Simulation summary

DFT-HSE06 run on Ba₅PdSe₄ in I4/mmm finished: computed band gap = 0.72 eV
DFT-r2SCAN run on SnAs2O4 in P21/c, 119Sn Mössbauer spectrum finished: δIS (Sn, rel. to CaSnO₃ or SnO₂) = 3.44 mm/s, Sn quadrupole splitting = 1.93 mm/s, Sn-site Vzz = -22.9 ×10²¹ V/m², (Vxx − Vyy)/Vzz at the Sn site = 0.29
r2SCAN+rVV10 run on TlHg2PuBr8 in P-1 finished: Pu magnetic moment = 4.79 Bohr magnetons
DFT-r2SCAN run on WCo₃ in P6̄m2 finished: magnetization M = 0.00 Bohr magnetons per atom
DFT-r2SCAN run on CaYCo₄ in F4̄3m finished: ε2^inter(0.5 eV) = 30, ε2^inter(0.75 eV) = 45, ε2^inter(1 eV) = 56, ε2^inter(1.25 eV) = 47, ε2^inter(1.5 eV) = 31, ε2^inter(2 eV) = 20
DFT-r2SCAN run on CaYNi4Si4 in P4/mmm finished: resistivity–mean free path product along the worst axis = 13.3 ×10⁻¹⁶ Ω m²
r2SCAN+rVV10 run on CsNaHgS₂ in Cmme finished: incompressibility = 20 GPa
DFT-r2SCAN run on LaCu₄Ge₂ in Cmmm finished: density of states at the Fermi level = 0.30 per eV per atom
DFT-r2SCAN run on HfTi₂Pt₉ in P4/mmm finished: unscreened Drude plasma frequency ħω_p = 2.02 eV, smallest principal Drude plasma energy ħω_p = 1.75 eV, solar absorptance of an opaque sample = 41 %, fraction of daylight transmitted by a 10-nm-thick film = 9 %, hyperbolic window width = 0.00 eV, mean interband ε″ (800–2500 nm) = 26
r2SCAN+U shifted to the HSE06 gap run on SrCaCoO₄ in P1̄ finished: refractive index at 589 nm for light polarized at 13° to b = 1.99, refractive index n for 589 nm light polarised at 18° to the c axis = 2.07, refractive index n at 35° from [100] (λ = 589 nm) = 2.12
DFT-r2SCAN run on Li2ZrSe3 in C2/m finished: Pugh's ductility index (B/G) = 1.53, P-wave velocity VP = 4.17 km/s, sound velocity vT (shear mode) = 2.46 km/s, mean acoustic wave velocity = 2.73 km/s, Debye temperature (ΘD) = 296 K, κL,min = 0.67 W/(m·K)
r2SCAN+U+rVV10 shifted to the HSE06 gap run on CoS₂O₆F₂ in P3̄ finished: n∞ = 1.57, clamped-ion dielectric permittivity ε(∞) = 2.46, real part of the complex refractive index at 589 nm = 1.58, Δn(λ → ∞) = 0.069, Δn(589 nm) = 0.073, reciprocal dispersive power = 72
DFT-r2SCAN run on Hf₂Nb₄Al₃C₃ in C2/c finished: intraband plasma frequency = 3.03 eV, Fermi velocity vF (rms) = 4.02 ×10⁵ m/s, ρ0 × λ = 23.2 ×10⁻¹⁶ Ω m², smallest intraband plasma frequency = 2.00 eV, largest intraband plasma frequency = 3.51 eV, product of bulk resistivity and mean free path (ρ0λ) along the optimal axis = 18.4 ×10⁻¹⁶ Ω m²
r2SCAN with spin–orbit coupling run on Cs₂Ca₂Si₃O₉ in Pc finished: energy separation of the spin-split valence bands = 2 meV, SOC-induced conduction-band spin splitting = 0.00 meV
DFT-r2SCAN run on MnRh₂Pt in P4/mmm finished: Mn 3d contribution to N(EF) in states per eV per Mn atom = 0.30, Rh 4d contribution to N(EF) in states per eV per Rh atom = 0.85, Pt 5d contribution to N(EF) in states per eV per Pt atom = 0.43
DFT-r2SCAN run on Mg₂Rh₅GaP₂ in P4/mbm finished: intraband plasma frequency = 3.86 eV, Fermi velocity vF (rms) = 5.22 ×10⁵ m/s, ρ0 × λ = 19.3 ×10⁻¹⁶ Ω m², smallest intraband plasma frequency = 2.33 eV, largest intraband plasma frequency = 5.82 eV, product of bulk resistivity and mean free path (ρ0λ) along the optimal axis = 8.98 ×10⁻¹⁶ Ω m²
r2SCAN+U run on Ca₃Mo₂O₇ in Cmc2₁ finished: Mo 4d electron count per atom (filled states) = 3.8, occupied Mo 4d band center relative to the valence band maximum = -3.99 eV, O 2p electron count per atom (filled states) = 5.1, occupied O 2p band center relative to the valence band maximum = -3.71 eV
DFT-r2SCAN run on MoCo2Ru in Pmm2 finished: resistivity–mean free path product along the worst axis = 13.4 ×10⁻¹⁶ Ω m²
r2SCAN+rVV10 run on Sr₂ZrSe₄ in Pbam finished: Zr 4d electron count per atom (filled states) = 2.5, Se 4p electron count per atom (filled states) = 5.0, occupied Se 4p band center relative to the valence band maximum = -2.06 eV
r2SCAN+U run on Na₂LiCrCl₆ in R3 finished: saturation magnetization = 0.16 T
r2SCAN+rVV10 run on BaCuPuTe₃ in Cmcm finished: average volume per atom = 31.8 Å³/atom
r2SCAN+rVV10 run on Cu₂InAlTe₄ in I4̄2m finished: elastic stiffness C11 = 75.1 GPa, elastic stiffness C12 = 46.2 GPa, elastic stiffness C13 = 45.5 GPa, elastic stiffness C33 = 76.9 GPa, elastic stiffness C44 = 32.5 GPa, elastic stiffness C66 = 33.7 GPa
r2SCAN+rVV10 run on As₂TeSe₆ in C2/m (remark: metallic, and in good metals electrons carry most of the heat) finished: Pugh's ductility index (B/G) = 2.35, P-wave velocity VP = 3.25 km/s, sound velocity vT (shear mode) = 1.70 km/s, mean acoustic wave velocity = 1.90 km/s, Debye temperature (ΘD) = 195 K, κL,min = 0.44 W/(m·K)
r2SCAN+rVV10 run on Eu₃GaP₃ in Cmce finished: reflectivity for light of wavelength 450 nm = 31 %, reflectivity for light of wavelength 550 nm = 30 %, reflectivity for light of wavelength 633 nm = 29 %, reflectivity for light of wavelength 650 nm = 28 %
r2SCAN with spin–orbit coupling run on NaFeP₂O₇ in P2₁/c finished: magnetic anisotropy energy density = 0.029 MJ/m³, magneto-crystalline anisotropy energy E_MCA = 0.024 meV per magnetic atom
DFT-HSE06 run on trigonal silver fulminate (AgCNO) in R3̄ finished: computed band gap = 4.29 eV
r2SCAN+rVV10 run on RbCuPuS₃ in Cmcm finished: Rb-site Vzz = 2.16 ×10²¹ V/m², (Vxx − Vyy)/Vzz at the Rb site = 0.86, size of the Rb NMR quadrupolar coupling CQ = 6.96 MHz, highest Rb NQR frequency = 3.89 MHz, Cu-site Vzz = -0.59 ×10²¹ V/m², (Vxx − Vyy)/Vzz at the Cu site = 0.57
DFT-r2SCAN run on ScPd₈Ga₂ in C2/m finished: ε2^inter(0.5 eV) = 76, ε2^inter(0.75 eV) = 52, ε2^inter(1 eV) = 39, ε2^inter(1.25 eV) = 29, ε2^inter(1.5 eV) = 24, ε2^inter(2 eV) = 18
r2SCAN+rVV10 run on Ba₂SnS₄ in P2₁/m finished: formation energy from the elements = -1.70 eV per atom
DFT-r2SCAN run on Hf₂V₄Al₃C₃ in C2/c finished: V–C nearest-neighbor distance = 1.99 Å, Hf–C nearest-neighbor distance = 2.29 Å, nearest-neighbour spacing d(Al–Al) = 2.62 Å
DFT-HSE06 run on NaH₄F₅ in I4₁/a finished: computed smallest valence-to-conduction band separation at the same k-point = 9.90 eV, computed Eg (with SOC) = 9.90 eV
r2SCAN+U run on CsPdPuCl6 in P312 finished: occupied Pu 5f band center relative to the valence band maximum = -0.56 eV, Cl 3p electron count per atom (filled states) = 5.4, occupied Cl 3p band center relative to the valence band maximum = -2.80 eV